Simulation summary

r2SCAN-L run on C5Si3Ti2 (space group No. 156) finished: E_f = -0.26 eV atom⁻¹
MACE-MPA-0 (machine-learned potential) run on sodium selenoantimonate (Na3SbSe4) (space group No. 121) finished: E_f = -0.71 eV atom⁻¹
DFT (PBEsol) run on PdY (space group No. 63) finished: E_f = -0.89 eV atom⁻¹ [expt.: PdY (phase not stated): formation enthalpy = -190 kJ/mol, or -0.984 eV/atom (298 K, high temperature calorimetry)]
r2SCAN meta-GGA run on CuHf2Rh (space group No. 123) finished: E_f = -0.49 eV atom⁻¹
DFT (PBEsol) run on AgBCd2O4 (space group No. 121) finished: E_f = -1.28 eV atom⁻¹
DFT (PBEsol) run on InNb3Zn2 (space group No. 123) finished: E_f = -0.05 eV atom⁻¹
RPA@r2SCAN run on Ge2O8TaY (space group No. 119) finished: E_f = -2.61 eV atom⁻¹
DFT (PBEsol) run on Ag2GeOTe2 (space group No. 36) finished: E_f = -0.38 eV atom⁻¹
r2SCAN meta-GGA run on N2OSiZr (space group No. 9) finished: E_f = -2.04 eV atom⁻¹
SCAN run on Ba2BiNbO6 (space group No. 148) (remark: doubtful: it includes the strain energy of another functional's geometry) finished: E_f = -2.74 eV atom⁻¹
TM run on TaTe4W (space group No. 160) (remark: doubtful: it includes the strain energy of another functional's geometry) finished: E_f = -0.25 eV atom⁻¹
SevenNet-l3i5 (machine-learned potential) run on GaO5SrTa (space group No. 15) finished: E_f = -2.69 eV atom⁻¹